First-principles data

PET-OMat-S (machine-learned potential) predicts that NbWC₂ (niobium tungsten carbide) [Pmmm] (external pressure of 3 GPa) has a V/N of 12.0 Å³/atom.

Measurements on AgGaS2 (I-42d) find a bulk modulus of 66.8 GPa. DFT-PBEsol predicts that chalcopyrite AgGaS2 [I-42d] has a bulk elastic modulus of 73 GPa.

DFT-PBEsol gives RuSi (ruthenium silicide) [P2₁3] (in the unit cell of CoSi) a calculated minimum vertical band gap of 0.271 eV.

DFT-PBE gives In₄Sb₃P [P4̄3m] a V/N of 33.7 Å³/atom.

DFT-PBE predicts that Nb₅O₁₂ (niobium oxide) [C2] has a heat of formation of -2.54 eV per atom.

DFT-PBE gives Ti₂PtPdSi₂ (titanium platinum palladium silicide) [Pmn2₁] a V/N of 15.0 Å³/atom.

r²SCAN+D3(BJ) gives β-SiBr₄ a harmonic mean of the directional hole effective masses of 2.548 m0.

PBE+D3 predicts that CsRbMg2Cl6 [P-6m2] (-3% biaxial strain in the (0001) plane) has a calculated minimum vertical band gap of 5.137 eV.

DFT-PBEsol predicts that the Tb-Y-Ni compound TbYNi₄ [F4̄3m] (under biaxial strain of +2% in the (001) plane, other dimensions fixed) has a D(E) averaged from about 0.2 eV below to about 0.2 eV above EF of 1.782 states/eV per atom, a spin polarisation near the Fermi level of -71.26 %, a max. atomic spin moment ms of 5.776 μ_B, a strain-induced change in total energy of 10.04 meV/atom and a ⟨σ∥⟩ (tension positive) of 5.203 GPa.

PBE+D3 gives pyrite-type MgTe₂ an electron effective mass of 0.43 m0.

PBE+D3(BJ) predicts that In₂GaAl₂N₅ (indium gallium aluminum nitride) [R3m] (remark: doubtful: it includes the strain energy of another functional's geometry) has a heat of formation of -0.73 eV per atom.

PBE+D3 gives InS (indium sulfide) [Fm3̄m] an elastic modulus C44 of 16.41 GPa, a Poisson's ratio (Hill) of 0.383, a polycrystalline longitudinal elastic wave velocity vl of 3.851 km s⁻¹, a polycrystalline transverse sound velocity of 1.675 km s⁻¹ and a Debye temperature from elastic constants of 200.1 K.

PET-OMAD-S (machine-learned potential) gives Sc₄InN₅ (scandium indium nitride) [R3̄m] (+1% uniaxial strain parallel to [112̄0]) a strain-induced change in total energy of 1.244 meV/atom and an applied uniaxial stress (σ > 0 for tension) of 3.463 GPa.

rev-vdW-DF2 predicts that VSn₂Se₆ (vanadium tin selenide) [P3̄m1] has a calculated band-gap energy of 0.00 eV.

DFT (LDA) gives the Li-Zr-Ni-In compound LiZr₂NiIn [Cmmm] (+0.5% isotropic strain within the (001) plane) a V/N of 17.4 Å³/atom.

PBEsol+D3(BJ) predicts that Ga₅AlN₆ (gallium aluminum nitride) [R3] has a harmonic mean of the directional hole effective masses of 0.466 m0.